Compound  Space group  Functional  V/N [Å3/atom]
LiMg2NTe  P4/mmm  DFT (PBEsol)  15.8